{"compound": "the gas-phase reaction Ge(OEt)4 → Ge(OH)(OEt)3 + C2H4", "method": "transition-state theory on r2SCAN-D4//PBE0-D3(BJ)", "remark": "not checked against measurements", "log10[k∞(200 °C)/s⁻¹]": -12.4, "log10[k∞(300 °C)/s⁻¹]": -7.7, "log10[k∞(400 °C)/s⁻¹]": -4.5}
{"compound": "the gas-phase reaction SeH(iBu) → SeH2 + Me2C=CH2", "method": "transition-state theory on ωB97M(2)//PBE0-D3(BJ)", "remark": "not checked against measurements", "log10[k∞(200 °C)/s⁻¹]": -16.5, "log10[k∞(300 °C)/s⁻¹]": -11.2, "log10[k∞(400 °C)/s⁻¹]": -7.3}
{"compound": "gas-phase reaction Be(NMe2)2 → BeH(NMe2) + MeN=CH2", "method": "transition-state theory on ωB97M-V//PBE0-D3(BJ)", "remark": "not checked against measurements; the saddle lies below the separated products", "log10[k∞(200 °C)/s⁻¹]": -5.2, "log10[k∞(300 °C)/s⁻¹]": -1.8, "log10[k∞(400 °C)/s⁻¹]": 0.5}
{"compound": "the gas-phase reaction SiH3(NHiPr) → SiH4 + HN=CMe2", "method": "transition-state theory on r2SCAN-D4//PBE0-D3(BJ)", "remark": "not checked against measurements", "log10[k∞(200 °C)/s⁻¹]": -18.4, "log10[k∞(300 °C)/s⁻¹]": -12.9, "log10[k∞(400 °C)/s⁻¹]": -9.0}